Computed values

| formula | method | remark | barrier for descending the step by a hop, from its upper edge [eV] | barrier for descending the step by exchange, from its upper edge [eV] |
|---|---|---|---|---|
| single Ti adatom at a close-packed step of V(110) | r²SCAN+rVV10 | this method missed its lab check on barriers | 1.607 | 0.783 |